DFT results

## α-WO3 (space group P4/ncc)
r2SCAN+rVV10 results
density: 7.25 g/cm³
energy above competing phases: 8 meV/atom
cohesive energy: 6.54 eV/atom
experiment: WO3 (P21/c): density 7.16 g/cm³ (specific gravity), cohesive energy 2439.8 kJ/mol (enthalpy of atomisation at 298.15 K)

## CuP (space group Cmcm), NSP calculation
r2SCAN+rVV10 results
density: 5.40 g/cm³
cohesive energy: 3.87 eV/atom
states at Fermi level: 0.288 per eV per atom

## RuCo3Sr4O12 (space group Pnnm)
r2SCAN+U results
density: 5.75 g/cm³
energy above competing phases: 31 meV/atom
states at Fermi level: 0.15 per eV per atom

## AlBe2LiO4 (space group R-3m)
r²SCAN results
density: 3.22 g/cm³
energy above competing phases: 35 meV/atom
cohesive energy: 5.95 eV/atom